{"compound": "Cs2Au4AsP", "space_group": "Amm2", "method": "TPSS", "formation energy [eV per atom]": -0.29}
{"compound": "(101) tetragonal Ta5Fe surface", "space_group": "P4/mmm, tetragonal", "system": "thickness t = 12.1 Å", "method": "r2SCAN+rVV10", "density of states within about 0.2 eV of the Fermi level [states/eV per atom]": 0.891, "spin polarisation near the Fermi level [%]": -2.56, "largest spin moment on one atom [μB]": 1.789}